CdCoFeF6 (P42nm, No. 102), 57Fe Mössbauer parameters
functional: DFT-r2SCAN
iron isomer shift referenced to α-Fe foil: 1.27 mm/s
Fe quadrupole splitting: 2.98 mm/s
V_zz(Fe): 17.7 ×10²¹ V/m²
asymmetry parameter of the electric field gradient at Fe: 0.27
m_spin(Fe, atomic sphere): 3.44 μB

La6FeAu2 (P21/c, No. 14), 57Fe Mössbauer parameters
functional: DFT-r2SCAN
iron isomer shift referenced to α-Fe foil: -0.71 mm/s
Fe quadrupole splitting: 0.50 mm/s
V_zz(Fe): 2.93 ×10²¹ V/m²
asymmetry parameter of the electric field gradient at Fe: 0.39

Nb2FeB2 (Cmmm), 57Fe Mössbauer spectrum
functional: DFT-r2SCAN
iron isomer shift referenced to α-Fe foil: -0.02 mm/s
Fe quadrupole splitting: 0.02 mm/s
V_zz(Fe): 0.113 ×10²¹ V/m²
asymmetry parameter of the electric field gradient at Fe: 0.48
m_spin(Fe, atomic sphere): 2.44 μB

C17H12Cl2FeO (P-1, No. 2), 57Fe Mössbauer parameters
functional: r²SCAN+rVV10
iron isomer shift referenced to α-Fe foil: 0.40 mm/s
Fe quadrupole splitting: 1.85 mm/s
V_zz(Fe): 11.0 ×10²¹ V/m²
asymmetry parameter of the electric field gradient at Fe: 0.25

Y2FeRh4B4 (Fmmm, No. 69), 57Fe Mössbauer parameters
functional: DFT-r2SCAN
iron isomer shift referenced to α-Fe foil: -0.04 mm/s
Fe quadrupole splitting: -0.50 mm/s
V_zz(Fe): -2.75 ×10²¹ V/m²
asymmetry parameter of the electric field gradient at Fe: 0.77

CsCoFe2Cl8 (P-1, No. 2), 57Fe Mössbauer parameters
functional: r²SCAN+rVV10
iron isomer shift referenced to α-Fe foil: 0.56 mm/s
Fe quadrupole splitting: 1.57 mm/s
V_zz(Fe): 9.12 ×10²¹ V/m²
asymmetry parameter of the electric field gradient at Fe: 0.46
m_spin(Fe, atomic sphere): 3.61 μB

C16H16BFeP (P-1, No. 2), 57Fe Mössbauer parameters
functional: r²SCAN+rVV10
iron isomer shift referenced to α-Fe foil: 0.39 mm/s
Fe quadrupole splitting: 1.57 mm/s
V_zz(Fe): 9.42 ×10²¹ V/m²
asymmetry parameter of the electric field gradient at Fe: 0.13

Zr5FeRh2 (Pbam), 57Fe Mössbauer spectrum
functional: DFT-r2SCAN
iron isomer shift referenced to α-Fe foil: -0.70 mm/s
Fe quadrupole splitting: 2.37 mm/s
V_zz(Fe): 13.8 ×10²¹ V/m²
asymmetry parameter of the electric field gradient at Fe: 0.43

TaMnFeSi (F-43m, No. 216), 57Fe Mössbauer parameters
functional: DFT-r2SCAN
iron isomer shift referenced to α-Fe foil: 0.13 mm/s
Fe quadrupole splitting: 0.00 mm/s

HfFe2Al10 (Cmcm), 57Fe Mössbauer spectrum
functional: DFT-r2SCAN
iron isomer shift referenced to α-Fe foil: 0.23 mm/s
Fe quadrupole splitting: 0.34 mm/s
V_zz(Fe): 2.00 ×10²¹ V/m²
asymmetry parameter of the electric field gradient at Fe: 0.25

full-Heusler Fe2ZrSi, 57Fe Mössbauer parameters
functional: DFT-r2SCAN
iron isomer shift referenced to α-Fe foil: 0.23 mm/s
Fe quadrupole splitting: 0.00 mm/s

PaMnFeP2 (I-4m2), 57Fe Mössbauer spectrum
functional: DFT-r2SCAN
iron isomer shift referenced to α-Fe foil: 0.16 mm/s
Fe quadrupole splitting: -0.37 mm/s
V_zz(Fe): -2.25 ×10²¹ V/m²
asymmetry parameter of the electric field gradient at Fe: 0.00

Na2Mn2Fe(PO4)3 (C2, No. 5), 57Fe Mössbauer parameters
functional: DFT-r2SCAN
iron isomer shift referenced to α-Fe foil: 0.63 mm/s
Fe quadrupole splitting: -0.47 mm/s
V_zz(Fe): -2.75 ×10²¹ V/m²
asymmetry parameter of the electric field gradient at Fe: 0.40
m_spin(Fe, atomic sphere): 3.88 μB

filled skutterudite NdFe4P12, 57Fe Mössbauer parameters
functional: DFT-r2SCAN
iron isomer shift referenced to α-Fe foil: 0.02 mm/s
Fe quadrupole splitting: 0.48 mm/s
V_zz(Fe): 2.89 ×10²¹ V/m²
asymmetry parameter of the electric field gradient at Fe: 0.00